Calculated properties

Calculations on the etch step (*O)SiF3 + CH2F2(g) → *OCH2F + SiF4(g) (CH2F2 breaking the last Si-O back bond; once the site has reacted with 2 HF) on SiO₂(101) surface in the α-cristobalite phase with a silanol number of 4.9 OH/nm² (single silanols) (computational cell spanning 1.63 nm² in the surface plane) with r2SCAN+rVV10 yield a calculated gap of the thin slab with its surface states (before the step) of 6.63 eV, a calculated gap of the thin slab with its surface states (at the transition state) of 2.69 eV and a calculated gap of the thin slab with its surface states (after the step, with any gaseous product gone) of 6.53 eV. Calculations on the etch step (*Si)SiH(OH)2 + HF(g) → *SiH + SiHF(OH)2(g) (HF breaking the last Si-Si back bond) on Si(111), with one H on each top Si atom (1.15 nm² cell) with HSE06-D3(BJ)//r2SCAN+rVV10 (remark: its k-points omit Γ, so the gap may be too wide) yield a calculated gap of the thin slab with its surface states (before the step) of 1.85 eV, a highest occupied level of the slab (before the step, relative to vacuum) of -5.15 eV, a lowest unoccupied level of the slab (before the step, relative to vacuum) of -3.29 eV, a calculated gap of the thin slab with its surface states (at the transition state) of 1.86 eV, a calculated gap of the thin slab with its surface states (after the step, with any gaseous product gone) of 1.85 eV and a highest occupied level of the slab (after the step, with any gaseous product gone, relative to vacuum) of -5.29 eV. Calculations on the etch step (*Ge)(*Si)Si(OH)2 + H2O(g) → (*Si)Si(OH)3 + *GeH (H2O breaking the Si-Ge back bond; once the site has reacted with 1 H2O) on Si0.5Ge0.5(100)-(2×1), with one H on each dimer atom (at the Si that starts bonded to O at 1.64, O at 1.65, Si at 2.36 and Ge at 2.40 Å, whose 2.40 Å bond breaks, 1.22 nm² cell) with HSE06-D3(BJ)//r2SCAN+rVV10 (remark: its k-points omit Γ, so the gap may be too wide; one random arrangement of the alloy) yield a calculated gap of the thin slab with its surface states (before the step) of 2.10 eV, a highest occupied level of the slab (before the step, relative to vacuum) of -5.20 eV, a lowest unoccupied level of the slab (before the step, relative to vacuum) of -3.09 eV, a calculated gap of the thin slab with its surface states (at the transition state) of 1.80 eV and a calculated gap of the thin slab with its surface states (with the products adsorbed) of 2.19 eV. With HSE06-D3(BJ)//r2SCAN+rVV10, we obtain for the etch step (*N)SiF3 + HCl(g) → *NH + SiClF3(g) (HCl breaking the last Si-N back bond; once the site has reacted with 2 HF) on amorphous Si₃N₄ surface with 4.3 F/nm² and 4.3 NH/nm² (Si site with initial Si-F bond lengths of 1.57, 1.57 and 1.58 Å and Si-N of 1.68 Å, cleavage of the 1.68 Å bond, 1.16 nm² surface cell) (remark: its edge-sharing tetrahedra may be unusually reactive; one patch of a glass that a learned potential made; one site of one small amorphous model; the reference surface relaxed to a lower form; the surface is metastable, as it has a lower form) a calculated gap of the thin slab with its surface states (after the step, with any gaseous product gone) of 5.07 eV, a highest occupied level of the slab (after the step, with any gaseous product gone, relative to vacuum) of -6.40 eV and a lowest unoccupied level of the slab (after the step, with any gaseous product gone, relative to vacuum) of -1.34 eV.